the monoclinic β polymorph of Ga2O3 (C2/m) with Ga-site Nb doping (site fraction 8.33%, dopant density 3.2×10²¹/cm³) (charge-neutral periodic doping, site bonded to 6 oxygen atoms, cell fixed to the undoped r2SCAN lattice, dopant site symmetry m, no spin-orbit interaction) was studied in HSE06 on r2SCAN geometries (remark: not checked against measurements), where its mean energy of the minority-spin Nb d level in the conduction band (above the valence band edge) equals 7.40 eV, its bottom of the minority-spin Nb d level in the conduction band (above the valence band edge) equals 6.97 eV, its top of the minority-spin Nb d level in the conduction band (above the valence band edge) equals 8.00 eV, its occupancy of the minority-spin Nb d level in the conduction band equals 0.0 % and its share on Nb of the minority-spin Nb d level in the conduction band equals 63 %.